HSE06 run on α-Al2O3 [R-3c], Fe on Al's site, charge 0, spin 5/2, about C3 symmetry, nucleus: O with 3 Al at 1.84 to 1.97 Å and 1 Fe at 1.92 Å, 1.92 Å from the atom with the most spin, mean of 3 alike finished: ¹⁷O HFC principal value Aii (lowest in magnitude) = -8.51 MHz, ¹⁷O A-tensor eigenvalue of intermediate magnitude = -9.59 MHz, ¹⁷O HFC principal value Aii (greatest in magnitude) = -16.9 MHz, core-polarization contribution to the ¹⁷O isotropic hyperfine coupling constant = 3.44 MHz
HSE06 run on α-quartz SiO2 [P3221, #154], (V_Si–P_Si) defect complex, charge 0, spin 1/2, about C1 symmetry, nucleus: O with 1 O at 1.33 Å and 1 Si at 1.69 Å, part of the defect, 1.33 Å from the atom with the most spin finished: ¹⁷O HFC principal value Aii (lowest in magnitude) = 21.5 MHz, ¹⁷O A-tensor eigenvalue of intermediate magnitude = 25.6 MHz, ¹⁷O HFC principal value Aii (greatest in magnitude) = -123 MHz, core-polarization contribution to the ¹⁷O isotropic hyperfine coupling constant = 37.7 MHz